DFT-r2SCAN predicts that Ta-site Sc (ScTa) (site 3 of 3) in Ta5Mo in C2/m (1-in-20 replacement) has a substitution energy of 0.80 eV.
DFT-r2SCAN gives Tl-site Cd (CdTl) (site 2 of 2) in Tl2InBiBr6 in R3 (1-in-8 replacement) a net spin magnetization integrated over the cell of 1 μB and a largest single-site spin moment (m_max) of 0.438 μB.